Simulation summary

La2CrReN6 (Fm-3m)
functional: r2SCAN
calculated density: 8.49 g/cc
E_hull (compound itself excluded from the hull): 188 meV atom⁻¹
cohesion energy: 5.61 eV per atom
total DOS at the Fermi energy: 0.43 per eV per atom